DFT results

We ran r2SCAN on the (001) C54 TiSi₂ surface (10.7 Å thick film) and found that its vacuum work function is 3.70 eV. In the lab, TiSi2 (Fddd) shows a work function of 4 eV (approximate mid-value of reported values).
We ran r2SCAN on the (101) ThCr2Si2-type BaRh₂As₂ surface (I4/mmm) (11.5 Å thick film) and found that its vacuum work function is 4.05 eV.
When the (001) B19 WIr surface (9.7 Å thick film) is calculated with optB86b-vdW, the vacuum work function is 5.33 eV.
When the (112̄0) TaNbN surface (P3m1) (7.8 Å thick film) is calculated with BLYP, the vacuum work function is 2.90 eV.